crystal  symmetry  case  experiment  functional  remark  result
Sc6TaO12  R-3  -  -  MACE-MPA-0 (machine-learned potential)  -  lowest Γ-point phonon frequency excluding acoustic modes (imaginary reported as negative) 126.8 1/cm
AmOCl  P4/nmm  +0.75% uniaxial strain along [110]  unstrained AmOCl (tetragonal, P4/nmm): a = 4, c = 6.78 Å, density 8.96 g/cm³ (298 K)  PBEsol  -  unit cell dimension a 3.961 Å; c-axis length 6.649 Å; density ρ 9.378 g/cm3; mean nearest-neighbour distance 2.539 Å; shortest O–neighbor distance in the first coordination shell 2.298 Å; maximum first-shell O–neighbour separation r_max 2.298 Å
Fe2CoPt2Ni3  Pmmm  -  -  EAM (force field)  -  lowest Γ-point phonon frequency excluding acoustic modes (imaginary reported as negative) 88.25 1/cm
CsRbK2Pt2Te4  C2  under biaxial strain of -1% in the (010) plane  -  PBEsol  -  volume per atom 33.4 Å³/atom
CaYB2S6  R-3  at 2 GPa  -  TM  -  near-Fermi-level density of states (DOS, window half-width ≈ 0.2 eV) 0.706 states/eV per atom
Ti4FeCu3  P4/mmm  -  -  SevenNet-0 (machine-learned potential)  doubtful: it relaxed to a cell whose proportions differ from the given one's by over 8%  lowest Γ-point phonon frequency excluding acoustic modes (imaginary reported as negative) 60.27 1/cm
Ba2MnO3  P-3m1  pressurized to 8 GPa  -  HSE03  -  largest local spin magnetic moment μ_spin 4.568 Bohr magnetons
UTcC2  Pnma  +4.5% [001]/[100] shear strain  -  optB86b-vdW  -  near-Fermi-level density of states (DOS, window half-width ≈ 0.4 eV) 1.228 states/eV per atom
BaNa2GeSSe3  Cmm2  -  -  r2SCAN  -  E_form -1.33 eV per atom
MgCr3VSe8  R3m  in the unit cell of MgCr3VS8  -  PBEsol  doubtful: this method may have relaxed the cell to another structure than the given one  magnetic moment 0.22 Bohr magnetons per atom
Pd7Ge  Fm-3m  under biaxial strain of -1.2% in the (001) plane  -  rSCAN  -  near-Fermi-level density of states (DOS, window half-width ≈ 0.2 eV) 1.219 states/eV per atom
In3GaSe3S  Cm  under biaxial strain of +2% in the (100) plane  -  rev-vdW-DF2  doubtful: the gap is so narrow that the bands may be crossed or inverted  calculated direct band gap 0.158 eV
MnRu3Co2  Amm2  -  -  RPA@PBEsol  doubtful: it includes the strain energy of another functional's geometry  E_form 0.09 eV per atom
C11b MoGe2  -  -0.8% [110] uniaxial strain  -  rSCAN  -  near-Fermi-level density of states (DOS, window half-width ≈ 0.2 eV) 0.169 states/eV per atom; average electron speed at the Fermi level 4.179 10⁵ m/s
MgCd4Zn3S8  P3m1  -0.8% uniaxial strain along [0001]  -  MACE-MPA-0 (machine-learned potential)  -  elastic strain energy 0.390 meV per atom; axial stress under uniaxial loading (tensile positive) -0.659 GPa
Pt7Ni  Fm-3m  [111] axis strained by -3%, remaining dimensions unchanged  -  HSE06  -  magnetic moment 0.45 Bohr magnetons per atom
MnAgIn2Te4  I-42m  under biaxial strain of +1.5% in the (001) plane  -  PET-OMat-S (machine-learned potential)  -  elastic strain energy 1.317 meV per atom; mean in-plane normal stress in the tension-positive convention 0.411 GPa
C10Br8  P21/c  -  -  DSH  -  calculated VBM–CBM gap 3.82 eV
Hf2Zr2TiSe10  R3m  -  -  MACE-MPA-0 (machine-learned potential)  -  lowest Γ-point phonon frequency excluding acoustic modes (imaginary reported as negative) 28.41 1/cm
BaFePdP2  F222  -  -  BLYP  doubtful: it includes the strain energy of another functional's geometry  E_form -0.67 eV per atom
Hf4TeSe3  P1  -  -  HSE06  doubtful: it includes the strain energy of another functional's geometry  energy per atom referenced to the C2 atomic arrangement -7.324 meV per atom
NiSeO4  Cmcm  -  -  GW (G0W0@r²SCAN)  not the ground state  calculated VBM–CBM gap 4.21 eV
K2NaNF6  Fm-3m  -  -  evGW0@r²SCAN  -  calculated direct band gap 6.337 eV
Zr3TiO8  P-43m  pressurized to 2.5 GPa  -  HSE06  -  volume per atom 10.7 Å³/atom
NaPrRuH6  F-43m  -  -  SCAN+rVV10  -  magnetic moment 0.22 Bohr magnetons per atom
Ba6SnO8  Fm-3m  under biaxial strain of -3% in the (001) plane  -  HSE06  -  density ρ 5.939 g/cm3; mean nearest-neighbour distance 2.393 Å; shortest Sn–neighbor distance in the first coordination shell 2.130 Å; maximum first-shell Sn–neighbour separation r_max 2.155 Å; strain along the (001) plane normal 2.519 %
TaTiCo3Cu  R3m  +0.8% [0001] uniaxial strain  -  PBEsol  -  near-Fermi-level density of states (DOS, window half-width ≈ 0.2 eV) 1.280 states/eV per atom; elastic strain energy 0.896 meV per atom; axial stress under uniaxial loading (tensile positive) 2.581 GPa
RhC6N6H3  P-31m  under biaxial strain of -2.4% in the (0001) plane  -  GLLB-SC  doubtful  reciprocal of the direction-averaged inverse hole effective mass 3.028 m_0
MgSc5Cu3Ni3  Imm2  -  -  PET-OMat-S (machine-learned potential)  -  volume per atom 16.2 Å³/atom
MnNbS4  P2/m  -  -  LDA  doubtful: it relaxed to a cell whose proportions differ from the given one's by over 8%  magnetic moment 0.29 Bohr magnetons per atom
Au3VSSe3  R3m  -  -  PBEsol  -  lowest Γ-point phonon frequency excluding acoustic modes (imaginary reported as negative) 31.62 1/cm
BiTeSe3  P21/m  pressurized to 1.5 GPa  -  HSE06  -  near-Fermi-level density of states (DOS, window half-width ≈ 0.2 eV) 0.239 states/eV per atom